First-principles data

With DFT-LDA, we obtain for NiIr3 (Pm-3m) an average Fermi velocity of 2.903 10⁵ m/s, a degree of spin polarisation around E_F of -0.36 %, a Hill-averaged shear modulus G_H of 169.8 GPa, a Hill-averaged Young's modulus of 439.6 GPa, an elastic stiffness constant C11 of 530.8 GPa and an elastic stiffness constant C12 of 269.5 GPa. Calculations on Ru₂ZrN (No. 65) with LAK (remark: doubtful) yield an average Fermi velocity of 3.647 10⁵ m/s. With HISS, we obtain for SrZn₂In (No. 216) (at the lattice parameters of SrMg₂In) (remark: doubtful) an average Fermi velocity of 8.998 10⁵ m/s. With OFR2, we obtain for Y₂PdAg (No. 123) an average Fermi velocity of 5.811 10⁵ m/s. Calculations on osmium disilicide (No. 123) with MS2 (remark: doubtful) yield an average Fermi velocity of 4.388 10⁵ m/s. With vdW-DF-cx, we obtain for MoAu (No. 59) (at the lattice parameters of TaAu) (remark: doubtful) an average Fermi velocity of 3.436 10⁵ m/s. With DFT (PBEsol), we obtain for InZn (No. 59) (remark: doubtful) an average Fermi velocity of 12.56 10⁵ m/s. With DFT (PBEsol), we obtain for MoGeO₂ (No. 166) an average Fermi velocity of 6.221 10⁵ m/s, a Hill-averaged shear modulus G_H of 82.88 GPa, a Hill-averaged Young's modulus of 211.9 GPa, an elastic stiffness constant C11 of 307.7 GPa, an elastic stiffness constant C12 of 113.1 GPa and an elastic stiffness constant C13 of 46.20 GPa. With DFT (PBEsol), we obtain for AgGa₂Ge (No. 123) (at the lattice parameters of MgGa₂Ge) (remark: doubtful) an average Fermi velocity of 11.21 10⁵ m/s. Calculations on CuAg₃ (No. 221) with WC (remark: doubtful) yield an average Fermi velocity of 10.14 10⁵ m/s. Calculations on SrAg₂In (No. 216) with HSE06 hybrid DFT (remark: doubtful) yield an average Fermi velocity of 7.077 10⁵ m/s. Calculations on Au₂AgGa (No. 139) (at the lattice parameters of Pt₂AgGa) with r2SCAN meta-GGA (remark: doubtful) yield an average Fermi velocity of 12.65 10⁵ m/s.